Simulation summary

formula	space group	system	functional	remark	work function φ [eV]
Zn₂Pt₃V	-	slab model of the (110) surface, approximately 8 Å in thickness, {110}-oriented in the parent tetragonal frame, nickel in place of the outermost platinum	PBEsol	-	4.45
tetragonal Zn₈Ir(1 0 0)	I4/mmm	12.2-Å-thick slab	PBEsol	-	4.04
orthorhombic Al₈Cu₂Co₃(1 1 0)	Cmmm	19.6-Å-thick slab	r²SCAN+rVV10	-	4.32
Ta9Nb2	C2/m	(100) surface, 7.7 Å film	v2-sregTM	-	4.00
Cu5Zn2Al	I4/mmm	(100) surface, 7.4 Å film	PBEsol	-	4.48
Ba2Sr7	-	(10-11) film, about 10 Å thick ({811} on the underlying cubic axes), with Ca for the outermost Sr	HSE06	-	2.54
La3PdZn	-	(110) film, about 10 Å thick (on the ordered crystal's own axes), with Ce for the outermost La	PBEsol	-	3.13
tetragonal PtRh₂Sc₃(1 1 0)	P4/mmm	9.1-Å-thick slab	r2SCAN	-	3.95
SrMnPdAs2	I-4m2	(100) surface, 6.2 Å film	HSE06	doubtful	3.80
HgSn3SbAs	P21/m	(010) surface, 8.2 Å film	r²SCAN+D3(BJ)-ATM	-	4.28
Ca2Ag6Zn	P-3m1	(0001) surface, 12.1 Å film	r²SCAN+D3(BJ)-ATM	-	4.04
tetragonal Ni₄Pd(1 1 0)	I4/m	4.0-Å-thick slab	HSE06	-	4.24